1. monoclinic Nb2Se(001)/trigonal ZrS2(0001): r2SCAN+rVV10 minimum interfacial distance 2.63 Å, interface dipole -1.76 eV